First-principles data

DD-PBE0 on HSE06 geometries predicts that W_{Ga} in GaN (gallium nitride) (charge +1, spin 1, about C3v symmetry, nucleus: Ga with 4 N at 1.93 to 1.99 Å, 3.16 Å from the atom with the most spin, mean of 3 alike) has a nuclear quadrupole coupling constant (NQCC) of gallium-69 of 16.3 MHz and a Voronoi atomic spin population ρ of 0.014 electrons.